First-principles data

At the PET-OMAD-S (machine-learned potential) level, Cd2Hg2Zn4Se5S3 (Pm) shows a heat of formation of -0.53 eV/atom. At the optPBE-vdW level, CsTl$_2$H$_3$F$_6$ (C2/m, no. 12) (remark: doubtful: it includes the strain energy of another functional's geometry) shows a heat of formation of -1.97 eV/atom. According to MACE-MPA-0 (machine-learned potential), SrCaPt$_2$SiGe$_5$ (Amm2, no. 38) has a heat of formation of -0.60 eV/atom. According to r²SCAN+D3(BJ), Pt$_2$PdSe$_6$ (P$\bar{3}$1m, no. 162) has a heat of formation of -0.40 eV/atom. According to DFT-PBEsol, Au2Sn3 (P63/mmc) has a heat of formation of -0.19 eV/atom. According to DFT-PBEsol, Ba$_2$CaMoO$_6$ (C2/m, no. 12) has a heat of formation of -2.79 eV/atom. At the DFT-HSE06 level, Hf$_2$NiGeSi (C2/m, no. 12) (remark: doubtful: it includes the strain energy of another functional's geometry) shows a heat of formation of -0.86 eV/atom. According to rev-vdW-DF2, InSb$_2$Te$_3$Se (Pm, no. 6) has a heat of formation of -0.19 eV/atom. At the DFT-PBEsol level, TiWGe$_4$ (F222, no. 22) shows a heat of formation of -0.23 eV/atom. At the TM level, AlInB$_6$N$_6$P$_2$ (C2, no. 5) (remark: doubtful: it includes the strain energy of another functional's geometry) shows a heat of formation of -0.40 eV/atom. According to DFT-r2SCAN, FeCo$_2$Si$_2$ (Pmma, no. 51) (remark: doubtful: it includes the strain energy of another functional's geometry) has a heat of formation of -0.26 eV/atom. According to optPBE-vdW, MnAu3 (P63/mmc) (remark: not the ground state; doubtful: it includes the strain energy of another functional's geometry) has a heat of formation of -0.01 eV/atom. According to PET-OMat-S+D3(BJ) (machine-learned potential), Cu$_2$SnCl$_6$ (R$\bar{3}$, no. 148) has a heat of formation of -0.95 eV/atom. According to PET-OMAD-S (machine-learned potential), Ca$_6$Cu$_{14}$MgZn$_2$Ag (R3m, no. 160) has a heat of formation of -0.13 eV/atom. According to PET-OMAD-S (machine-learned potential), WSTe (F$\bar{4}$3m, no. 216) has a heat of formation of -0.45 eV/atom. According to DFT-r2SCAN, Zr$_6$Co$_6$LiNi$_2$ (Immm, no. 71) has a heat of formation of -0.17 eV/atom. According to DFT-PBEsol, CaTiSb$_2$ (R3m, no. 160) has a heat of formation of -0.64 eV/atom. At the r²SCAN+D3(BJ)-ATM level, La2Hf3O9 (I23) shows a heat of formation of -3.66 eV/atom. According to DFT-HSE06, Ca10N4Se3S (P1) has a heat of formation of -1.34 eV/atom. According to r²SCAN+rVV10, CaLa$_2$Ni$_2$ (Cmmm, no. 65) has a heat of formation of -0.19 eV/atom. According to DFT-r2SCAN, Mn$_8$Co (I4/mmm, no. 139) (remark: not the ground state; doubtful) has a heat of formation of 0.50 eV/atom. At the r²SCAN+rVV10 level, Ni4CuAg2 (Cmcm) (remark: doubtful: it includes the strain energy of another functional's geometry) shows a heat of formation of 0.19 eV/atom. According to mBEEF, MnAlTe4 (P2/m) (remark: doubtful: it includes the strain energy of another functional's geometry) has a heat of formation of -0.31 eV/atom. At the DFT-HSE06 level, Be$_6$NiZn (R$\bar{3}$m, no. 166) (remark: doubtful: it includes the strain energy of another functional's geometry) shows a heat of formation of -0.06 eV/atom. At the DFT-PBEsol level, Sc3Ru2PdIn3 (P-62m) shows a heat of formation of -0.49 eV/atom. At the DFT-r2SCAN level, Pb$_2$Mg$_2$As$_2$O$_8$ClF (C2, no. 5) shows a heat of formation of -1.93 eV/atom. At the SCAN+rVV10 level, Sc$_3$Hf$_3$MnSe$_2$ (P$\bar{6}$2m, no. 189) (remark: doubtful: it includes the strain energy of another functional's geometry) shows a heat of formation of -0.72 eV/atom. At the DFT-r2SCAN level, Ba$_2$SrAu$_3$Zn$_6$Ga$_3$ (Fmm2, no. 42) shows a heat of formation of -0.47 eV/atom. At the SOGGA level, Cu2DySi2 (I4/mmm, #139) (remark: doubtful: it includes the strain energy of another functional's geometry) shows a heat of formation of -0.68 eV/atom. At the PET-OMat-S (machine-learned potential) level, Ir$_{12}$Sn$_3$Ge (P$\bar{4}$2m, no. 111) shows a heat of formation of 0.05 eV/atom. At the DFT-r2SCAN level, TiWB$_2$ (Amm2, no. 38) (remark: doubtful: it includes the strain energy of another functional's geometry) shows a heat of formation of -0.82 eV/atom. According to PET-MAD-S 1.6 (machine-learned potential), ScTiIr (P$\bar{6}$2m, no. 189) has a heat of formation of -0.80 eV/atom.